Computed values

crystal; case; functional; remark; result
hydroxylated alpha-Al₂O₃ (0001) surface with 15.3 bridging OH groups per square nanometre; reaction O-H* + B2H6 → O-B2H5* + H2 (first ligand exchange), 1.37 nm² surface cell; RPBE//r2SCAN+rVV10; not checked against measurements; "ΔE_ads before reaction (negative if bound) 0.11 eV; E(separated products, best site found) − E(separated reactants) -0.33 eV"
a-SiO₂ (4.1 OH/nm²); "etch step (*O)SiF3 + H2(g) → *OH + SiHF3(g) (H2 breaking the last Si-O back bond; once the site has reacted with 2 HF), scission of the 1.60 Å bond at the Si with starting bonds Si-F 1.56, 1.57, 1.57 Å and Si-O 1.60 Å, in-plane cell area 1.45 nm²"; HSE06-D3(BJ)//r2SCAN+rVV10 with a CCSD(T) cluster correction; "not checked against measurements; one patch of a glass that a learned potential made; one site of one small amorphous model; the surface is metastable, as it has a lower form"; "energy of adsorption before reaction (negative = favourable) -0.09 eV; ΔE_rxn with reactants and products at infinite separation 1.31 eV; reaction energy from separated reactants to adsorbed products 0.89 eV"
otherwise H-terminated Si(001)-(2×1); reaction GeCl4(g) → GeCl3* + Cl* (dissociative adsorption) at the two atoms of one dimer (bare Ge and bare Ge), 2.36 nm² surface cell; r2SCAN+rVV10; not checked against measurements; "ΔE_ads before reaction (negative if bound) -0.44 eV; reaction energy ΔE, separated reactants → product -2.57 eV"
H-terminated Si(110); reaction SnCl2(g) + H* → SnHCl2* (insertion in a surface bond) at a surface Si atom, 1.25 nm² supercell; HSE06-D3(BJ)//r2SCAN+rVV10 with a ωB97M-V cluster correction; not checked against measurements; "pre-reaction adsorption energy (negative = energetically favorable) -0.65 eV; product energy relative to the isolated reactants -0.53 eV"
hydroxylated monoclinic HfO2(-111), with 2.3 terminal OH and 2.3 bridging OH per nm²; reaction O-H* + MoOCl4 → O-MoOCl3* + HCl (first ligand exchange), 1.31 nm² cell; HSE06-D3(BJ)//r2SCAN+rVV10; not checked against measurements; "ΔE_ads before reaction (negative if bound) -1.86 eV; energy of the separated products relative to the separated reactants -1.92 eV; E(separated products, best site found) − E(separated reactants) -1.99 eV; reaction energy from separated reactants to adsorbed products, before desorption -2.37 eV; ΔE_des of the gaseous product 0.45 eV"
(011̄2) surface of α-AlF₃ at its hexacoordinate site; ligand transfer F* + CCl4 → Cl* + CFCl3, which hands Cl to a top Al atom (originally bonded to 6 F), 1.92 nm² surface cell; rev-vdW-DF2//r2SCAN+rVV10; not checked against measurements; "adsorption energy of the reactant in the initial state, negative when bound -0.51 eV; ΔE (separated reactants → separated products) 0.18 eV; reaction energy from the separated reactants to the adsorbed products, before desorption -0.40 eV; energy change on desorption of the gaseous product 0.58 eV"
otherwise Cl-covered Ge(001)-2×1; reaction SiH3CH3(g) → SiH2CH3* + H* (dissociative adsorption) at the two atoms of one dimer (bare Ge and bare Ge), 2.56 nm² cell; r2SCAN+rVV10; not checked against measurements; "ΔE_ads before reaction (negative if bound) -0.94 eV; reaction energy ΔE, separated reactants → product -1.84 eV"
clean (0001) face of beta-Si₃N₄; etch step NF3(g) → 3 F (each on 1 Si) + N (on 1 N), with the surface's Si-N parted (NF3 breaking its N-F bond), 1.50 nm² surface cell; RPBE//r2SCAN+rVV10; "not checked against measurements; the surface is metastable, as it has a lower form"; "energy of adsorption before reaction (negative = favourable) 0.13 eV; ΔE (separated reactants → product) -11.79 eV"
otherwise H-passivated 4H-SiC(0001̄) surface with bilayer-high steps; "reaction C2H4(g) → C2H4* (addition to dangling bonds; one C atom bonds to each site) at an atom of a step's edge and a top atom bonded to it (bare Si and bare C), 2.62 nm² surface cell"; ωB97M-V//r2SCAN+rVV10; not checked against measurements; "ΔE_ads before reaction (negative if bound) -0.42 eV; reaction energy ΔE, separated reactants → product -2.53 eV"
AlN(10-10), with one NH2 on each top Al and one H on each top N; reaction N-H* + SiH(NMe2)3 → N-SiH(NMe2)2* + HNMe2 (first ligand exchange), 0.93 nm² cell; HSE06-D3(BJ)//r2SCAN+rVV10; not checked against measurements; "ΔE_ads before reaction (negative if bound) -0.74 eV; E(separated products, best site found) − E(separated reactants) -0.60 eV"
clean GaN(10-10), strained by +3.0% in its plane; "reaction Ga(CH3)3(g) → Ga(CH3)2* + CH3* (dissociative adsorption; Ga(CH3)2 goes to the N atom and CH3 to the Ga atom) at two bonded surface atoms (bare Ga and bare N), 1.40 nm² cell"; RPBE//r2SCAN+rVV10; not checked against measurements; "ΔE_ads before reaction (negative if bound) -0.16 eV; reaction energy ΔE, separated reactants → product -1.18 eV"
clean Si(001)-2×1, with one As atom just under the site; reaction SiH2Cl2(g) → SiHCl2* + H* (dissociative adsorption) at the two atoms of one dimer (bare Si and bare Si), 2.36 nm² cell; RPBE//r2SCAN+rVV10; not checked against measurements; "ΔE_ads before reaction (negative if bound) 0.16 eV; reaction energy ΔE, separated reactants → product -1.41 eV; energy of reaction from isolated reactants to product, at the best site identified -1.40 eV"
SrF₂ (111) surface; ligand transfer F* + Si(CH3)4 → CH3* + SiF(CH3)3, which hands CH3 to a top Sr atom (originally bonded to 7 F), 1.29 nm² surface cell; ωB97M-V//r2SCAN+rVV10; not checked against measurements; "adsorption energy of the reactant in the initial state, negative when bound -0.37 eV; ΔE (separated reactants → separated products) 1.49 eV; reaction energy from the separated reactants to the adsorbed products, before desorption 0.95 eV; energy change on desorption of the gaseous product 0.54 eV"